{"compound": "TiAlN2", "space_group": "I41/amd", "system": "V_N–P complex, P adjacent to 3 Al and 3 Ti", "method": "DFT-r2SCAN", "remark": "not checked against measurements; the small cell strains the interstitial, raising its energy", "interstitial P–vacancy binding energy without zero-point correction (positive = attractive) [eV]": 6.36, "Eb of interstitial P to the vacancy (with ZPE, Eb > 0 for attraction) [eV]": 6.36}